DFT results

SrNb2Se6 (space group P-31m) by M06-SX -> computed E_gap 1.48 eV